DFT results

Within DFT-HSE06, B on C's site next to N on C's site in C (Fd-3m) (charge -1, spin 1/2, about Cs symmetry, nucleus: C with 4 C at 1.48 to 1.55 Å, 1.48 Å from the atom with the most spin) is found to have a principal ¹³C hyperfine value (smallest in size) of -19.7 MHz, a principal ¹³C hyperfine value (middle in size) of -21.7 MHz, a principal ¹³C hyperfine value (largest in size) of -22.7 MHz and a core-polarization part of the isotropic ¹³C hyperfine coupling of 3.15 MHz.
Within DFT-HSE06, a nearest-neighbor Mg_Si–B_Si pair in 4H-carborundum (4H polytype, charge 0, spin 3/2, on the quasi-cubic site of Si and the quasi-cubic site of Si, about C1 symmetry, nucleus: C with 1 B at 1.77 Å and 3 Si at 1.89 to 1.90 Å, 2.62 Å from the atom with the most spin) (remark: the ground state is unsure) is found to have a principal ¹³C hyperfine value (smallest in size) of 14.3 MHz, a principal ¹³C hyperfine value (middle in size) of 14.7 MHz, a principal ¹³C hyperfine value (largest in size) of 24.6 MHz and a core-polarization part of the isotropic ¹³C hyperfine coupling of -3.77 MHz.
Within DFT-HSE06, a nearest-neighbor Zn_Al–C_Al pair in alpha-aluminum(III) oxide (R-3c, No. 167) (charge +3, spin 3/2, about C3 symmetry, nucleus: C with 3 O at 1.29 Å, part of the defect, 2.86 Å from the atom with the most spin) (remark: a state with opposed spins is lower; the ground state is unsure) is found to have a principal ¹³C hyperfine value (smallest in size) of -0.17 MHz, a principal ¹³C hyperfine value (middle in size) of -0.17 MHz, a principal ¹³C hyperfine value (largest in size) of 0.72 MHz and a core-polarization part of the isotropic ¹³C hyperfine coupling of -0.01 MHz.
C on O's site next to Ge on Zr's site in monoclinic ZrO2 (P21/c) (charge +1, spin 1/2, on the O site with 4 Zr at a mean 2.21 Å, about C1 symmetry, nucleus: C with 1 O at 1.41 Å, 1 Ge at 1.90 Å and 2 Zr at 2.33 to 2.72 Å, part of the defect and with the most spin) was studied in DFT-HSE06 (remark: this charge is never the stable one), where its principal ¹³C hyperfine value (smallest in size) equals 30.7 MHz, its principal ¹³C hyperfine value (middle in size) equals 35.9 MHz, its principal ¹³C hyperfine value (largest in size) equals 237 MHz and its core-polarization part of the isotropic ¹³C hyperfine coupling equals -78.8 MHz.